hexagonal GaInO3 by DFT (r2SCAN) => coefficient of thermal expansion (CTE) in the a direction at room temperature 7.7 10⁻⁶/K, thermal expansion coefficient along the b axis at room temperature 7.7 10⁻⁶/K, linear thermal expansion coefficient along the c axis at room temperature 1.5 10⁻⁶/K